[TPSS] Hf2TiCN2 (P-3m1), neutral Hf vacancy, 24-atom cell, from the pure elements (remark: doubtful: it includes the strain energy of another functional's geometry): E_f = 5.8 eV
[r²SCAN] N₅Nb₅TaZr₂ (Pmm2, #25), neutral zirconium vacancy defect (5-fold site), 26-atom supercell, referenced to the pure elements: E_f = 3.1 eV
[LDA] matlockite (ClFPb), neutral fluorine vacancy defect, 24-atom supercell, referenced to the pure elements (remark: doubtful: it includes the strain energy of another functional's geometry): E_f = 5.3 eV
[MACE-MPA-0 (machine-learned potential)] ordered Hf₀.₂Ti₀.₈Se₂ (P3̄m1, #164), neutral selenium vacancy defect (site 4 of 5), 45-atom supercell, referenced to the pure elements (remark: doubtful: it includes the strain energy of another functional's geometry): E_f = 1.8 eV
[PBE] In2GaAlN4 (P3m1), neutral In-on-Ga antisite (site 2 of 2), 48-atom cell, from the pure elements (remark: doubtful: it includes the strain energy of another functional's geometry): E_f = 1.3 eV
[PBE+D3] ordered Cd₀.₂₅Zn₀.₇₅S₀.₅Se₀.₅ (P3m1, #156), neutral cadmium vacancy defect, 32-atom supercell, referenced to the pure elements (remark: doubtful): E_f = 2.4 eV
[PBE] fcc H₂Nb, neutral hydrogen vacancy defect, supercell size: 24 atoms, chemical potential limit: Nb-rich: E_f = 0.0 eV
[PBE+D3(BJ)] Hf3ZrSe5Te3 (Pm), neutral Zr-on-Hf antisite (site 3 of 3), 24-atom cell, from the pure elements: E_f = -0.1 eV
[PET-OMat-S (machine-learned potential)] AlHf₂ORbS₅ (Cm, #8), neutral sulfur vacancy defect (next to 1 Al), 30-atom supercell, referenced to the pure elements: E_f = 3.1 eV
[PBE] sylvanite (AgAuTe₄), neutral silver antisite on the gold site, 24-atom supercell, referenced to the pure elements: E_f = 0.3 eV
[r²SCAN] Al₆TiW (C2/m, #12), neutral aluminum vacancy defect (next to 8 Al, 3 Ti and 1 W), 24-atom supercell, referenced to the pure elements: E_f = 2.3 eV
[PBEsol] CHf₃N₄Nb₂ (R3̄m, #166), neutral nitrogen vacancy defect (next to 3 Hf and 3 Nb), 40-atom supercell, referenced to the pure elements (remark: doubtful): E_f = 2.2 eV
[PET-MAD-S 1.6+D3(BJ) (machine-learned potential)] ordered W₀.₈Mo₀.₂SSe (Cm, #8), neutral sulfur antisite on the selenium site (site 4 of 5), 30-atom supercell, referenced to the pure elements: E_f = -0.6 eV
[PET-MAD-S 1.6 (machine-learned potential)] Al₅AsIn₂Sb₆ (P1, #1), neutral indium antisite on the antimony site (site 5 of 6), 28-atom supercell, referenced to the pure elements: E_f = 2.2 eV
[PBEsol] ordered Al₀.₅Ga₀.₅F₃ (P4/mmm, #123), neutral aluminum interstitial, 32-atom supercell, referenced to the pure elements: E_f = 3.7 eV
[PBEsol] La4Mg3Zn (Im-3m), neutral Mg vacancy, 32-atom cell, from the pure elements (remark: doubtful: it includes the strain energy of another functional's geometry): E_f = 1.3 eV